First-principles data

formula; space group; system; functional; remark; result
O(2×2)/Ru(0001) surface with hcp-site O at 1/4 ML coverage; -; "Hf atom (in C13H17HfO; bonded to O and 10 C, and to O of the surface) of reacted Hf(MeCp)2Me(OMe) (split into C13H17HfO (on O) and CH3 (on Ru)), adsorption density 0.57 nm⁻²"; r2SCAN+rVV10; other products may be lower; "bond length Hf-O 1.93 Å; shortest bond length Hf-C 2.51 Å; longest bond length Hf-C 2.59 Å; bond length Hf-O (to the surface) 2.12 Å; height above the adsorbate-free surface's top heavy atom 2.3 Å"
Si2CN4; Aea2; vanadium (V, which isn't a vacancy) on C's site; HSE06; -; "distance from the V atom to its nearest neighbour, N (charge +1) 1.62 Å; displacement of the V atom from the lattice site (charge +1) 1.13 Å; distance from the V atom to its nearest neighbour, N (charge 0) 1.66 Å; displacement of the V atom from the lattice site (charge 0) 1.12 Å; distance from the V atom to its nearest neighbour, N (charge -1) 1.69 Å; displacement of the V atom from the lattice site (charge -1) 1.13 Å"
gaseous MoO2(CH3S)Br; -; -; ωB97X-D3(BJ); -; dipole moment 3.21 D
hexagonal BN; -; boron-oxygen pair (B_{N}–O_{N}), at the measured lattice, charge 0, spin 1/2, about C1 symmetry, nucleus: N with 3 B at 1.44 to 1.45 Å, 3.25 Å from the atom with the most spin; HSE06; -; "principal ¹⁴N hyperfine value (smallest in size) 2.49 MHz; principal ¹⁴N hyperfine value (middle in size) 2.55 MHz; principal ¹⁴N hyperfine value (largest in size) 5.06 MHz; core-polarization part of the isotropic ¹⁴N hyperfine coupling -0.69 MHz"